DFT results

We ran HSE06@PBE on a nanosheet of Al2TeSe (remark: doubtful) and found that its ionization potential is 5.72 eV. We ran PW91 on a nanosheet of AsSbSe2Te (remark: doubtful) and found that its ionization potential is 5.50 eV. When a nanosheet of SbAsN2 (+0.75% biaxial strain in its plane) is calculated with HSE06@PBE, the ionization potential is 5.44 eV. When a sheet of NaNbCl6 (-1.5% biaxial strain in its plane) is calculated with r²SCAN+D3(BJ)-ATM, the ionization potential is 7.96 eV. When a sheet of InSe is calculated with DFT-LDA, the ionization potential is 6.11 eV. We ran DFT (PBEsol) on a nanosheet of PtO2 and found that its ionization potential is 6.89 eV. When a sheet of GeBiSbTe4 is calculated with DFT (PBEsol) (remark: doubtful), the ionization potential is 5.13 eV. We ran DFT (PBE) on a nanosheet of TiS2 and found that its ionization potential is 5.79 eV. We ran HSEsol on a nanosheet of CdF2 (+1.6% uniaxial strain along a shortest lattice vector) and found that its ionization potential is 10.35 eV. We ran DFT (PBE) on a sheet of WMoS3Se (remark: doubtful) and found that its ionization potential is 5.85 eV. We ran DFT-LDA on a nanosheet of MoSSe (+1.5% biaxial strain in its plane) (remark: doubtful) and found that its ionization potential is 5.63 eV. When a nanosheet of Bi2Se2Te (-1.6% biaxial strain in its plane) is calculated with r2SCAN meta-GGA, the ionization potential is 6.02 eV. When a nanosheet of Sb2S3 is calculated with BLYP, the ionization potential is 5.73 eV. We ran r2SCAN meta-GGA on a nanosheet of Sn2NBr and found that its ionization potential is 5.40 eV. When a sheet of As2Se3 (+0.8% biaxial strain in its plane) is calculated with PBE+D3, the ionization potential is 5.47 eV. When a nanosheet of BiSbSeTe2 is calculated with r2SCAN meta-GGA, the ionization potential is 5.37 eV. When a nanosheet of WMoO6 is calculated with DFT (PBE) (remark: doubtful), the ionization potential is 8.16 eV. When a nanosheet of WSe2 is calculated with DFT (PBEsol), the ionization potential is 5.14 eV. We ran DFT (PBE) on a nanosheet of SnPb3S2Se2 (remark: doubtful) and found that its ionization potential is 4.42 eV. When a sheet of In2SeS is calculated with HSE06@PBE (remark: doubtful), the ionization potential is 6.71 eV. We ran DFT (PBEsol) on a nanosheet of GeS (-3% biaxial strain in its plane) and found that its ionization potential is 4.72 eV. When a nanosheet of SnGeO2 (+1.2% uniaxial strain along a shortest lattice vector) is calculated with HSEsol, the ionization potential is 6.13 eV. We ran PW91 on a nanosheet of GeSe (+1.6% biaxial strain in its plane) and found that its ionization potential is 4.80 eV. When a nanosheet of InGaTe2 is calculated with TPSS (remark: doubtful), the ionization potential is 5.38 eV. When a nanosheet of HfS2 is calculated with HSE06@PBE, the ionization potential is 6.96 eV. When a nanosheet of MoSe2 is calculated with PBE+SOC, the ionization potential is 5.20 eV. We ran HSE06@PBE on a sheet of In3GaSe3S (-1.2% biaxial strain in its plane) (remark: doubtful) and found that its ionization potential is 6.42 eV. We ran DFT (PBE) on a nanosheet of SnBiScSe4 (remark: doubtful) and found that its ionization potential is 6.06 eV. We ran DFT (PBEsol) on a nanosheet of HfSn2S4Se2 (+1.2% biaxial strain in its plane) (remark: doubtful) and found that its ionization potential is 6.50 eV. We ran PBE+D3 on a nanosheet of As (-1% biaxial strain in its plane) and found that its ionization potential is 3.87 eV. We ran rev-vdW-DF2 on a sheet of MoTeSe and found that its ionization potential is 5.08 eV. We ran DFT (PBEsol) on a nanosheet of Mo2S3Se and found that its ionization potential is 5.78 eV.